Computed values

* cubic MgO (magnesium oxide) (Fm-3m, No. 225), recoil event initiated on the oxygen sublattice, bonded to 6 Mg, 184-atom cell at 0 K, kicked about 3° off [111], 53° from pointing at a bonded neighbour, on a line that passes 0.2 Å from the Mg atom 3.6 Å ahead: r²SCAN molecular dynamics max. KE of any other atom (E_PKA = 11.9 eV) 0.9 eV, max. KE of any other atom (E_PKA = 14.3 eV) 1.2 eV, max. KE of any other atom (E_PKA = 17.2 eV) 1.6 eV, max. KE of any other atom (E_PKA = 20.6 eV) 1.9 eV, max. KE of any other atom (E_PKA = 24.8 eV) 5.2 eV, max. KE of any other atom (E_PKA = 29.7 eV) 9.5 eV
* cubic Si (silicon) (Fd-3m, No. 227), recoil event initiated on the silicon sublattice, bonded to 4 Si, 144-atom cell at 0 K, kicked along [0.69 1 -0.38], 54° from pointing at a bonded neighbour, on a line that passes 1.2 Å from the Si atom 4.3 Å ahead: r²SCAN molecular dynamics max. KE of any other atom (E_PKA = 6.91 eV) 2.2 eV, max. KE of any other atom (E_PKA = 8.29 eV) 2.2 eV, max. KE of any other atom (E_PKA = 9.95 eV) 3.1 eV, max. KE of any other atom (E_PKA = 10.9 eV) 4.3 eV, max. KE of any other atom (E_PKA = 11.9 eV) 0.7 eV
* hexagonal AlN (aluminum nitride) (P6_3mc, No. 186), recoil event initiated on the nitrogen sublattice, wurtzite structure, bonded to 4 Al, 192-atom cell at 0 K, kicked along [-0.79 -0.21 1 -0.34], 40° from pointing at a bonded neighbour, on a line that passes 1.2 Å from the Al atom 1.5 Å ahead: r²SCAN molecular dynamics max. KE of any other atom (E_PKA = 29.7 eV) 5.0 eV
* Si3N4, recoiling Si atom, β-Si3N4 structure, bonded to 4 N, 182-atom cell at 0 K, kicked along [-0.9 -0.1 1 -0.09], 56° from pointing at a bonded neighbour, on a line that passes 1.3 Å from the N atom 3.0 Å ahead: r²SCAN molecular dynamics max. KE of any other atom (E_PKA = 11.9 eV) 0.9 eV, max. KE of any other atom (E_PKA = 14.3 eV) 0.9 eV, max. KE of any other atom (E_PKA = 17.2 eV) 2.0 eV, max. KE of any other atom (E_PKA = 20.6 eV) 2.1 eV, max. KE of any other atom (E_PKA = 24.8 eV) 3.2 eV, max. KE of any other atom (E_PKA = 29.7 eV) 3.5 eV
* cubic SiC (silicon carbide) (F-43m, No. 216), recoil event initiated on the carbon sublattice, bonded to 4 Si, 184-atom cell at 0 K, kicked along [0.75 0.4 1], 54° from pointing at a bonded neighbour, on a line that passes 1.0 Å from the C atom 2.9 Å ahead: r²SCAN molecular dynamics max. KE of any other atom (E_PKA = 29.7 eV) 2.7 eV
* cubic SiGe (F-43m, No. 216), recoil event initiated on the silicon sublattice, bonded to 4 Ge, 144-atom cell at 0 K, kicked about 3° off [100], 53° from pointing at a bonded neighbour, on a line that passes 1.8 Å from the Ge atom 4.2 Å ahead: r²SCAN molecular dynamics max. KE of any other atom (E_PKA = 20.6 eV) 5.7 eV
* cubic GaAs (gallium arsenide) (F-43m, No. 216), recoil event initiated on the arsenic sublattice, bonded to 4 Ga, 144-atom cell at 0 K, kicked about 3° off [111], 68° from pointing at a bonded neighbour, on a line that passes 2.1 Å from the Ga atom 4.2 Å ahead: r²SCAN molecular dynamics max. KE of any other atom (E_PKA = 6.91 eV) 0.9 eV, max. KE of any other atom (E_PKA = 8.29 eV) 0.7 eV, max. KE of any other atom (E_PKA = 9.95 eV) 0.9 eV, max. KE of any other atom (E_PKA = 10.9 eV) 2.2 eV, max. KE of any other atom (E_PKA = 11.9 eV) 0.4 eV
* cubic C (carbon) (Fd-3m, No. 227), recoil event initiated on the carbon sublattice, bonded to 4 C, 184-atom cell at 0 K, kicked along [-1 -0.52 -0.09], 43° from pointing at a bonded neighbour, on a line that passes 0.8 Å from the C atom 2.4 Å ahead: r²SCAN molecular dynamics max. KE of any other atom (E_PKA = 39.1 eV) 10.1 eV, max. KE of any other atom (E_PKA = 42.8 eV) 12.8 eV
* HfO2 (hafnium oxide), recoil event initiated on the oxygen sublattice, monoclinic baddeleyite structure, axes a < b < c, β = 99°, bonded to 4 Hf, 192-atom cell at 0 K, kicked along [0.17 -1 0.28], 30° from pointing at a bonded neighbour, on a line that passes 1.1 Å from the Hf atom 1.9 Å ahead: r²SCAN molecular dynamics max. KE of any other atom (E_PKA = 11.9 eV) 2.3 eV, max. KE of any other atom (E_PKA = 17.2 eV) 3.9 eV, max. KE of any other atom (E_PKA = 24.8 eV) 6.3 eV, max. KE of any other atom (E_PKA = 29.7 eV) 6.9 eV, max. KE of any other atom (E_PKA = 32.6 eV) 6.5 eV, max. KE of any other atom (E_PKA = 35.7 eV) 7.6 eV